We ran rev-vdW-DF2 on the bond scission of adsorbed SiF3CH3 that gives CH3* and SiF3* on the Si-terminated (110) surface of Mo5Si3 and found that its C-Si separation at the saddle point for the dissociating bond is 2.14 Å, its magnitude of the TS imaginary frequency with the slab atoms held fixed is 204 cm⁻¹, its net adsorbate charge at the transition state from Bader analysis is -0.46 e and its ΔZPE‡ (forward) is -0.04 eV.
When *SiICH2CHCH2 decomposition to *CH2CHCH2 + *SiI over the Ni/Si-terminated (010) facet of NiSi (lattice constants b < a < c) is calculated with rev-vdW-DF2 (remark: the saddle has no imaginary mode on a rigid slab; the barrier may be too low, as DFT didn't follow the whole path), the C-Si separation at the saddle point for the dissociating bond is 2.19 Å, the net adsorbate charge at the transition state from Bader analysis is -0.72 e and the ΔZPE‡ (forward) is -0.02 eV.